Calculated properties

Formula  Symmetry  Case  Theory  Remark  Result
reaction Al(acac)(CH3)* → Al(acac)* + CH3* on Mo(110)  -  acac: acetylacetonate  rev-vdW-DF2  this method puts whole depositions too far uphill  reaction energy (each species adsorbed separately) 0.04 eV
supported Ag_3 cluster on bare GaN(10-10)  -  most stable structure located, not reacted with the substrate  r²SCAN+rVV10  this method missed its lab check  binding energy per atom against isolated adatoms (positive if bound) 0.57 eV; energy to detach one atom as an isolated adatom 0.70 eV; energy per atom relative to the bulk metal 0.90 eV; binding energy per atom against free atoms (positive if bound) 2.27 eV
amorphous 1:1:2 indium-gallium-zinc oxide  -  Zn atom (bonded to 4 O at 1.90 to 2.05 Å), defect-free quenched configuration #3  LAK on r²SCAN geometries  such values missed their lab check; a learned potential made the glass  quadrupole coupling C_Q of ⁶⁷Zn -18.8 MHz
N_O in amorphous In-Ga-Zn-O (In:Ga:Zn = 4:1:1)  -  where the removed O had bonds to Ga (1.98 Å), Zn (2.05 Å) and In (2.11 and 2.21 Å)  HSE06  a learned potential made the glass; not checked against measurements, and a related check on crystals missed; a single hole may be bound too weakly; one site in one model; may include the glass's own relaxation  transition level below conduction band (0/-1) 1.00 eV; transition level above valence band (0/-1) 1.29 eV
adsorbed HCl on the silicon-terminated (210) surface of TiSi (indexed with b < c < a)  -  -  optB88-vdW//rev-vdW-DF2  the same calculation in rev-vdW-DF2 missed its lab check on binding energies  harmonic free energy of adsorption at 10 Pa (200 °C) 0.53 eV; harmonic free energy of adsorption at 10 Pa (300 °C) 0.73 eV; harmonic free energy of adsorption at 10 Pa (400 °C) 0.93 eV
the gas-phase dissociative electron attachment e⁻ + InF(OH)2 → In(OH)2 + F⁻  -  -  CCSD(T)//ωB97X-D3(BJ)  not checked against measurements  thermochemical threshold energy at 0 K 1.32 eV
one Nb atom on substrate-free monolayer 1H-MoSe2 with one vacant Mo site  -  -  HSE06+rVV10 on r²SCAN+rVV10 geometries  the same calculation in r2SCAN+rVV10 missed its lab check  binding energy (at its deepest site, against the free atom, positive if bound) 13.92 eV; energy relative to an adatom on the pristine sheet (at its deepest site) -11.66 eV
aqueous cleavage of the Si-H bond of SiH-H on an edge of a ten-atom cage cut from silicon and capped with H, as on a (100) face (a cluster model of silicon) by F⁻  -  microsolvated by 3 extra waters, 1 mol/L etchant, associative route  r²SCAN-D4/SMD//B3LYP-D4  this method missed its lab check  Gibbs energy barrier at 25 °C (largest rise from the reactants or any minimum reached first) 103.1 kJ/mol; log10 of the Eyring rate per bond in s⁻¹ (25 °C, 1 mol/L of etchant) -5.3
reduced-density amorphous InGaZnO4 (ρ = 4.75 g cm⁻³)  -  O atom (bonded to 1 In, 1 Ga and 1 Zn at 1.81 to 2.13 Å), defect-free quenched configuration #8  r²SCAN  such values missed their lab check; a learned potential made the glass  quadrupole coupling C_Q of ¹⁷O 5.70 MHz; field-gradient asymmetry η 0.15
polar orthorhombic (Pca21) HfO2 with Bi on 12.5% of the cation sites and compensating vacancies on 3.12% of the O sites  -  stress-free, one quasi-random Hf28Bi4O62 cell  r²SCAN  not checked against measurements  Hill bulk modulus 174 GPa; Hill shear modulus 87 GPa
a C vacancy with 3 N in place of 3 Si beside it near the interface of SiO2 on the polar faces of 4H-SiC  -  3.8 Å into the 4H-SiC from interface 1, the Si face, (0001), of 4H-SiC against SiO2  r²SCAN  one site in one model; shallow levels aren't counted; the defect moves or rebonds away from this site; includes a wider rearrangement of the stack; probably a metastable form; a broken-symmetry spin state  stable charge with the Fermi level at the VBM of 4H-SiC 3 e; stable charge with the Fermi level at the CBM of 4H-SiC -3 e
wurtzite AlN  P63mc  B on N's site, charge +4, B relaxed off the site, like an interstitial beside a vacancy  PBEsol  -  distance from B to N (the 2 nearest N among the neighbors of B and of its starting site) 1.49 Å; stretching force constant between B and N (the 2 nearest N among the neighbors of B and of its starting site) 16.2 eV/Å²; distance from B to Al (the 2 nearest Al among the neighbors of B and of its starting site) 2.17 Å; stretching force constant between B and Al (the 2 nearest Al among the neighbors of B and of its starting site) 6.9 eV/Å²; distance from B to Al (the 3rd nearest Al among the neighbors of B and of its starting site) 2.17 Å; stretching force constant between B and Al (the 3rd nearest Al among the neighbors of B and of its starting site) 8.2 eV/Å²
adsorbed Al(iPr-MeAMD)Cl2 on NiAl(110) with both Al and Ni in the top layer  -  iPr-amd: N,N'-diisopropylacetamidinate  rev-vdW-DF2  -  shortest bond from adsorbate Al to surface Ni 2.31 Å; shortest bond from adsorbate Al to surface Al 3.02 Å; shortest bond from adsorbate N to surface Al 2.03 Å; shortest bond from adsorbate Cl to surface Al 2.58 Å; longest C-C bond length within the adsorbate 1.53 Å; Al-N bond length within the adsorbate 1.89 Å
substrate-free Hf0.5Zr0.5O2 film 8 cation layers thick, cut parallel to the (100) plane of the tetragonal P42/nmc crystal  -  indexed with a = 3.6 Å, b = 3.6 Å, c = 5.2 Å, alternating Hf/Zr planes, +3% in-plane biaxial strain, unpassivated  PBEsol on r²SCAN+rVV10 geometries  not checked against measurements; it may have no barrier to the lower form; only metastable  surface energy (mean of both faces, relative to the equally strained crystal) 1.58 J/m2; energy relative to the bulk monoclinic (P21/c) phase without strain 640.0 meV per cation; magnitude of the difference between its faces' vacuum levels 0.00 eV
gaseous SiH2I2⁻  -  doublet, anion of: diiodosilane  ωB97X-D3(BJ)  -  Si-H distance (center to ligand) 1.491 Å; Si-I distance (center to ligand) 2.670 Å; H-Si-H angle 106 degrees; smallest H-Si-I angle 96 degrees; largest H-Si-I angle 97 degrees; I-Si-I angle 159 degrees
AlH–acac bond cleavage in AlH(acac)*, leaving AlH* and acac*, on Co(0001)  -  acac: acetylacetonate  rev-vdW-DF2  -  Al-O distance in the transition state (breaking bond) 2.73 Å; magnitude of the transition state's imaginary frequency (rigid slab) 80 cm-1; net Bader charge on the adsorbate in the transition state -0.21 e; zero-point correction to the forward barrier -0.09 eV